Calculated properties

tetragonal SrNi2Si2(101) surface [I4/mmm], 11.2 Å thick film by DFT-HSE06 -> mean density of states in a window of roughly ±0.2 eV centred on E_F 0.428 states/eV per atom
BaLa2FeS5 [I4/mcm], neutral La vacancy, 36-atom cell, from the pure elements by DFT-PBEsol (remark: doubtful: it relaxed to a cell whose proportions differ from the given one's by over 8%) -> defect formation enthalpy ΔH_f 5.72 eV
cubic ZrCo4Au [F-43m], Ir on the Co site, 1/16 substitution by r2SCAN+rVV10 (remark: doubtful) -> total spin magnetic moment of the cell 22.92 μB
rhombohedral CdInPSe [R3m] by MACE-MPA-0 (machine-learned potential) -> bulk modulus 52 GPa